Simulation summary

r2SCAN meta-GGA gives an O vacancy with added N near the interface of amorphous HfO2 on amorphous In2O3 (1.3 Å into the amorphous In2O3 from interface 1) (remark: one site in one model; a nearby site is lower; a lower state of another sort isn't counted; a lower structure may be missing; the defect moves or rebonds away from this site; includes a wider rearrangement of the stack; an unsure charge correction; not checked against measurements) a binding energy Eb referenced to an isolated N atom, positive for a bound state, for the Fermi level at the conduction band minimum of amorphous In₂O₃ of 3.33 eV.
HSE06 hybrid DFT predicts that a near-interface O vacancy with incorporated N in the Al₂O₃/Si(001) stack (0.2 Å into amorphous Al₂O₃ from interface 1, the upper Si(001) face against Al₂O₃) (remark: one site in one model; not checked against measurements) has an Eb(N) at constant q = 0 (vs. free N atom, Eb > 0 means bound) of 5.87 eV, a binding energy relative to an isolated N atom with the Fermi level at the Si valence band maximum (positive = bound) of 5.87 eV, a BE relative to gas-phase atomic N (EF = (EC + EV)/2 of Si, positive = favorable binding) of 6.28 eV and a N binding energy with respect to the isolated atom, Fermi energy at the conduction-band edge of Si (positive if binding is favourable) of 6.84 eV.
HSE06 hybrid DFT predicts that N-decorated O vacancy near the interface of amorphous ZrO₂ on amorphous Al₂O₃ (0.1 Å into the a-Al₂O₃ from interface 1) (remark: one site in one model; a nearby site is lower; a lower state of another sort isn't counted; not checked against measurements) has an Eb(N) at constant q = 0 (vs. free N atom, Eb > 0 means bound) of 6.43 eV.